Task: estimate the r²SCAN result for $\mathrm{C_{La}}$ in hexagonal lanthanum sesquioxide (P-3m1, trigonal) (spin state with total moment 1 μB for defect charge -2 and 2 μB for defect charge -3, metastable form of the defect at charge -3) (remark: it has rearranged away from the named sites; one charge is never the lowest (negative U); the same atoms are lower as another defect; from an extrapolated curve; such values missed their lab check).
Answer: E$_{rel}$ (q = -3, from the q = -2 geometry) 0.79 eV and Huang-Rhys parameter for charge state -3, from the relaxed geometry of charge state -2 26

Q: What does harmonic transition-state theory on rev-vdW-DF2 give for the reaction Co(CH3N(CH3)CH2CHN(CH3)CH3)Cl* → CoCl* + CH3N(CH3)CH2CHN(CH3)CH3* on Co(0001) (remark: this method missed its lab check on barriers; a lower minimum than the products' lies just after the saddle; an earlier saddle may be higher)?
A: The log10(k$_{rev}$/s⁻¹) at 300 °C, per site at unit coverages is 6.7.